Calculated properties

| formula | space group | method | result |
|---|---|---|---|
| Cr2 Mn1 S6 Tl3 | C2/m | DFT-r2SCAN | states at Fermi level with spin-orbit coupling 0.26 per eV per atom |
| Ac1 Ba2 N4 Np1 | P2/m | DFT-r2SCAN | states at Fermi level with spin-orbit coupling 0.24 per eV per atom |
| Ag1 Bi2 Pd8 | C2/m | DFT-r2SCAN | states at Fermi level with spin-orbit coupling 0.39 per eV per atom |
| HfCuB | Cmcm | DFT-r2SCAN | states at Fermi level with spin-orbit coupling 0.23 per eV per atom; cohesive energy with spin-orbit coupling 5.97 eV/atom |
| Ir2 Sr2 Zn1 | Immm | DFT-r2SCAN | states at Fermi level with spin-orbit coupling 0.51 per eV per atom |
| YBi2RuO8 | Cmmm | DFT-r2SCAN | states at Fermi level with spin-orbit coupling 0.12 per eV per atom |
| Cr1 Ni14 Ta1 | P4/mmm | DFT-r2SCAN | states at Fermi level with spin-orbit coupling 1.20 per eV per atom; cohesive energy with spin-orbit coupling 4.73 eV/atom |
| MgZr2Sn | I4/mmm | DFT-r2SCAN | states at Fermi level with spin-orbit coupling 0.53 per eV per atom |
| Au2 Ni3 Sn2 | R$\bar{3}$m | DFT-r2SCAN | states at Fermi level with spin-orbit coupling 0.45 per eV per atom |
| Ta6NbCo6 | R-3m | DFT-r2SCAN | states at Fermi level with spin-orbit coupling 0.94 per eV per atom; cohesive energy with spin-orbit coupling 6.23 eV/atom |
| Au1 Ca5 Pd4 | P4/mmm | DFT-r2SCAN | states at Fermi level with spin-orbit coupling 0.34 per eV per atom |
| N1 Pt1 V2 | Cmcm | DFT-r2SCAN | states at Fermi level with spin-orbit coupling 0.70 per eV per atom; cohesive energy with spin-orbit coupling 5.74 eV/atom |
| Hf2 Ni2 Zr1 | P4/mbm | DFT-r2SCAN | states at Fermi level with spin-orbit coupling 0.86 per eV per atom; cohesive energy with spin-orbit coupling 5.69 eV/atom |
| Nb2 Si2 Ta1 | P4/mbm | DFT-r2SCAN | states at Fermi level with spin-orbit coupling 0.50 per eV per atom; cohesive energy with spin-orbit coupling 6.60 eV/atom |
| La1 Mg2 Pt1 Sn1 | I4mm | DFT-r2SCAN | states at Fermi level with spin-orbit coupling 0.45 per eV per atom |
| Ag2 Au8 In1 | C2/m | DFT-r2SCAN | states at Fermi level with spin-orbit coupling 0.27 per eV per atom |